First-principles data

Crystal; Symmetry; System; Method; Result
Ru6Cd5P; Immm; at 5 GPa; r²SCAN; "longest distance from Cd to its first shell of neighbours 3.320 Å; change in volume -3.235 %"
Cd2 Mg3 S3 Se2; Imm2, #44; +1.6% biaxial strain in the (010) plane; r²SCAN; "longest distance from Cd to its first shell of neighbours 2.652 Å; strain normal to the (010) plane -1.452 %"
CdZn4O5; Immm; +3% uniaxial strain along [010]; r²SCAN; "longest distance from Cd to its first shell of neighbours 2.300 Å; mean transverse strain -0.979 %"
Cd3 S2 Se4 Zn3; Pm, #6; +1.6% biaxial strain in the (001) plane; r²SCAN; "longest distance from Cd to its first shell of neighbours 2.674 Å; strain normal to the (001) plane -1.173 %"
Cd2 Hg2 Mg1 Te5; C2/m, #12; at 4 GPa; r²SCAN; "longest distance from Cd to its first shell of neighbours 3.012 Å; change in volume -6.634 %"
AgCd2AlSe4; Cm; +1.5% uniaxial strain along [100]; HSE06; "longest distance from Cd to its first shell of neighbours 2.761 Å; mean transverse strain -0.503 %"
Ag2 Au4 Cd3; C2/m, #12; -0.8% biaxial strain in the (010) plane; r²SCAN; "longest distance from Cd to its first shell of neighbours 3.056 Å; strain normal to the (010) plane 1.170 %"
Cd1 Mn1 S2; Cm, #8; +1% biaxial strain in the (100) plane; GGA-PBEsol; "longest distance from Cd to its first shell of neighbours 2.535 Å; strain normal to the (100) plane -0.993 %"